Calculated properties

Y4MnOS6 (P63mc)
functional: r2SCAN meta-GGA
minimum Y–O interatomic distance: 2.24 Å
minimum Mn–S interatomic distance: 2.49 Å
minimum Y–S interatomic distance: 2.68 Å

Pd2CeGeSi (I4mm)
functional: r2SCAN meta-GGA
minimum Ge–Si interatomic distance: 2.41 Å
minimum Pd–Si interatomic distance: 2.45 Å
minimum Ce–Ge interatomic distance: 3.25 Å

Pt6Rh2Mo (P4_2/mnm)
functional: r2SCAN meta-GGA
minimum Rh–Pt interatomic distance: 2.67 Å
minimum Mo–Rh interatomic distance: 2.70 Å
minimum Mo–Pt interatomic distance: 2.72 Å

Ni3Li3O3F5 (Cm)
functional: r2SCAN+U
minimum Ni–O interatomic distance: 1.85 Å
minimum Li–F interatomic distance: 1.86 Å

Ti4AuGeC2 (P-6m2)
functional: r2SCAN meta-GGA
minimum Ti–C interatomic distance: 2.12 Å
minimum Ti–Ge interatomic distance: 2.74 Å
minimum Ti–Au interatomic distance: 2.86 Å

Fe3Rh12Pt (P4/mmm)
functional: r2SCAN meta-GGA
minimum Fe–Rh interatomic distance: 2.66 Å
Rh–Rh nearest-neighbor distance: 2.66 Å
minimum Rh–Pt interatomic distance: 2.68 Å

Pr2C3N6 (C2/m)
functional: r2SCAN meta-GGA
minimum C–N interatomic distance: 1.21 Å
minimum Pr–N interatomic distance: 2.47 Å

In4TaTi5 (P4/mmm)
functional: r2SCAN meta-GGA
minimum Ti–Ta interatomic distance: 2.92 Å
In–In nearest-neighbor distance: 2.97 Å
Ti–Ti nearest-neighbor distance: 2.97 Å

PdNiBa2Sb2 (P-6m2)
functional: r2SCAN+rVV10
minimum Ni–Sb interatomic distance: 2.60 Å
minimum Pd–Sb interatomic distance: 2.60 Å
minimum Ba–Pd interatomic distance: 3.58 Å

ICl (P2_1/c)
functional: r2SCAN+rVV10
minimum I–Cl interatomic distance: 2.41 Å

Sn4VNb (I4/mcm)
functional: r2SCAN meta-GGA
minimum Nb–V interatomic distance: 2.83 Å
minimum V–Sn interatomic distance: 2.88 Å

AlCoSi (P2_1/m)
functional: r2SCAN meta-GGA
minimum Co–Si interatomic distance: 2.25 Å
minimum Co–Al interatomic distance: 2.41 Å